Calculations on CuSiSbS (space group R3m) with HSE yield a calculated min. direct gap of 1.742 eV.

Calculations on SrCu2Ga2 (space group P4/nmm, #129) with PBEsol+U yield an electronic density of states near the Fermi level (within about 0.2 eV) of 0.487 states/eV per atom.